DFT results

Formula & Space group & Case & Method & Remark & Result \\
\hline
Ga DB backed by three N atoms near the interface of SiO2 with the polar faces of Al0.25Ga0.75N & - & 0.6 Å into the Al0.25Ga0.75N from interface 1, the metal face, (0001), of Al0.25Ga0.75N against SiO2, total charge +1, reaction: Ga-H + H on an anion → bare Ga + H2 & HISS & one path at one site in one model; not checked against measurements & reverse energy barrier 0.16 eV \\
the reactant complex of the gas-phase reaction WF6 + Si(OSiH3)3 → WF5 + SiF(OSiH3)3 & - & doublet; second reactant: a molecular model of an E′ centre, which is a threefold Si with an unpaired electron; surface modeled: silica & ωB97M-V//ωB97X-D3(BJ) & not checked against measurements; strong spin-orbit coupling is left out & ΔH_298 with respect to the isolated reactants -14.3 kJ mol⁻¹ \\
the aqueous equilibrium [Ru(H2PO4)(H2O)5]²⁺ ⇌ [Ru(HPO4)(H2O)5]⁺ + H⁺ & - & ligand, in any protonation state: phosphate & PBE0-D3(BJ)/SMD//B3LYP-D4 with 12 explicit outer waters & the same calculation in ωB97M-V/SMD missed its lab check; the method's mean absolute error on like measurements is 2.2 log units & pK_a at 25 °C -0.3 \\
Ga-As hydrolysis step in acidic wet etching of GaAs (modeled by the Ga(OH)2(H2O)-AsH2 cluster) with aqueous H3O⁺ & - & 4 further explicit waters, etchant at 1 mol/L, hydrolysis & ωB97M-V/SMD//B3LYP-D4 & this method missed its lab check; the metal has fewer neighbors than in many solids, so may react far more easily than its film; the metal may hold too few waters; ωB97M-V's barriers on metals are below measured ones & Gibbs energy of activation at 25 °C taken as the largest increase from the reactants or any preceding minimum 78.2 kJ mol⁻¹; common logarithm of the transition-state theory (TST) rate per bond per second in 1 molar etchant at 25 °C -0.9 \\
amorphous InGaZnO4 & - & Ga atom (with a share of the trapped electrons; neighbours O at 1.88, 1.90 and 1.92 Å; nearest metal Ga at 2.65 Å; 3.6 Å from the defect) at an O vacancy holding one H (charge -1; as H on metal; the missing O was bonded to 1 In and 2 Zn; nearest metals Zn at 1.9 Å, In at 2.2 Å, Zn at 2.4 Å, Ga at 3.0 Å and Zn at 3.5 Å) & DFT (r2SCAN) & such values missed their lab check; a learned potential made the glass; metals trap two of the electrons, and in HSE06 such forms are almost never as stable as charge +1; the sign means little, as η is near 1 & ⁷¹Ga quadrupolar coupling constant C_Q 19.5 MHz; asymmetry parameter η of the electric field gradient tensor 0.94 \\
AlRe2 & I4/mmm & antisite Re on the Al sublattice (Re_{Al}) & PBEsol + dilute-defect thermodynamics & not checked against measurements & low-T effective defect formation energy, E_f^eff, for the on-stoichiometry crystal 1.39 eV \\
amorphous Ga-Zn oxide (Ga:Zn = 5:1) & - & Zn atom (bonded to 3 O and 1 H; to 4 O without the defect; 1.84 Å from the defect) at an O vacancy holding one H (charge +1; as H on metal; the missing O was bonded to 2 Ga and 2 Zn; nearest metals Ga at 1.9 Å, Zn at 2.0 Å, Zn at 2.3 Å, Ga at 2.4 Å and Ga at 3.2 Å) & HSE06 on r2SCAN geometries & such values missed their lab check; a learned potential made the glass & ⁶⁷Zn quadrupolar coupling constant C_Q 39.1 MHz \\
Ge dangling bond (backed by three Si) with added H near the interface of SiO2 on relaxed Si0.75Ge0.25(001) & - & 0.6 Å into the Si0.75Ge0.25 from interface 2 & DFT (r2SCAN) & one site in one model; a lower structure may be missing; the same calculation in HSE06 missed its lab check & binding energy (positive if bound) relative to interstitial H 8.6 Å into the Si0.75Ge0.25 (Fermi level at the VBM of Si0.75Ge0.25) 2.18 eV; binding energy (positive if bound) relative to interstitial H 8.6 Å into the Si0.75Ge0.25 (Fermi level at mid-gap of Si0.75Ge0.25) 2.22 eV; binding energy (positive if bound) relative to interstitial H 8.6 Å into the Si0.75Ge0.25 (Fermi level at the CBM of Si0.75Ge0.25) 1.55 eV \\
reaction Al(CH2CHCH2)(N(CH3)2)* → Al(N(CH3)2)* + CH2CHCH2* on Al/Ni-terminated NiAl(110) & - & - & r2SCAN+rVV10//rev-vdW-DF2 & this method puts whole depositions too far uphill & surface reaction energy ΔE, each adsorbate in its own cell 0.47 eV \\
XeF2 on an isolated monolayer of MoS2 & - & coverage 0.72 per nm², intact & r2SCAN+rVV10 & - & Bader net charge on the adsorbed molecule or its fragments -0.02 e; adsorption-induced change in vacuum level, ΔE_vac -0.01 eV \\
N2O on the clean wurtzite ZnO(10-10) surface & - & coverage 0.75 per nm², intact & HSE06-D3//r2SCAN+rVV10 & - & ΔE_ads (negative means binding) -0.46 eV \\
HF-mediated Si–O bond scission in the SiO2 model cluster Si(OH)2F-OSiH3 in water & - & 3 further explicit waters, etchant at 1 mol/L, associative path & ωB97M-V/SMD//B3LYP-D4 & this method missed its lab check; the change with temperature is unreliable & Gibbs energy of activation at 80 °C taken as the largest increase from the reactants or any preceding minimum 51.7 kJ mol⁻¹; common logarithm of the transition-state theory (TST) rate per bond per second in 1 molar etchant at 80 °C 5.2 \\
the gas-phase dissociative ionization e⁻ + AlCl(NCO) → Al(NCO)⁺ + Cl + 2 e⁻ & - & - & PBE0-D3(BJ)//ωB97X-D3(BJ) & not checked against measurements & 0 K thermochemical threshold energy 12.19 eV \\
clean silicon (001) surface with a 2×1 reconstruction & - & reaction SnCl2(g) → SnCl2* (addition to dangling bonds; the Sn atom bridges the two sites) at the two atoms of one dimer (bare Ge and bare Ge), 2.36 nm² cell & r2SCAN+rVV10 & - & newly formed Sn-Ge bond length in the product (shorter of two) 2.67 angstrom; d(Sn–Ge) in the product (longer of the two new bonds) 2.69 angstrom \\
amorphous phase of In-Ga-Zn-O with 3:1:2 cation stoichiometry & - & O atom (bonded to 3 In and 1 Zn at 1.94 to 2.27 Å), defect-free, quenched sample 2 & HSE06 on r2SCAN geometries & such values missed their lab check; a learned potential made the glass & ¹⁷O C_Q -3.29 MHz \\
amorphous phase of In-Ga-Zn-O with 1:3:2 cation stoichiometry & - & O atom (bonded to 2 Ga and 1 Zn at 1.84 to 1.96 Å), defect-free, quenched sample 4 & r2SCAN with semicore states & such values missed their lab check; a learned potential made the glass & ¹⁷O C_Q 5.69 MHz \\